Simulation summary

Ni at a symmetric tilt GB (Σ11, GB plane (332), rotation axis [1-10]) in Mo (bcc) (segregant areal density 1.07 nm^-2) was studied in RPBE (remark: the same calculation in r2SCAN missed its lab check), where its strongest-binding-site segregation energy, relative to the most stable site in bulk Mo (negative if bound) equals -1.30 eV.